Formula	Symmetry	Functional	E_f [eV atom⁻¹]
Cu2SiS3	Cmc21, no. 36	r2SCAN	-0.55